Compound & Space group & Method & Cell length a [angstrom] & b-axis lattice constant [angstrom] & c lattice constant [angstrom] & Mass density [g/cm^3] & Average nearest-neighbor distance [angstrom] & β angle of the conventional unit cell [degrees] \\
\hline
ordered Ge$_{0.5}$Si$_{0.5}$O$_2$ & P2$_1$/c & GGA-PBE & 5.171 & 4.372 & 5.170 & 5.137 & 1.797 & 114.3 \\